DFT results

We ran r²SCAN+rVV10 on the reaction SiH2Cl* → SiH2* + Cl* (decomposition of an adsorbed fragment; the group's Cl moves to a surface Si atom that is three or more bonds from its site, and its Si atom bonds to a surface Si atom that is two bonds from its site) at the two atoms of one dimer (Si-SiH2Cl and Si-Cl) on otherwise clean Si(001)-2×1, strained by −1.5% in its plane (2.29 nm² cell) and found that its TS distance between the Cl and Si atoms that become bonded is 2.31 Å, its TS distance between the two Si atoms that become bonded is 3.05 Å, its transition-state interatomic distance of the Si–Cl bond broken in the reaction is 2.45 Å and its lower bound on the imaginary frequency of the transition state is 158 cm-1.